First-principles data

Calculations on monoclinic MnMgO2 (Cm) with GGA-PBE yield a mean Mn-site bond distance (CN = 4) of 2.044 angstrom.